We ran rev-vdW-DF2 on Ru(PF₃) adsorbed on Ru/Si-terminated CsCl-type RuSi(110) precovered with 14.4 Si per nm² (cell cross-section 0.97 nm^2) (remark: an adsorbed state may be short-lived) and found that its nearest-neighbour Ru_ads–Si_surf distance is 2.35 Å, its shortest bond from adsorbate Ru to surface Ru is 3.04 Å, its internal Ru-P bond length of the adsorbate is 2.18 Å and its internal F-P bond length of the adsorbate is 1.58 Å.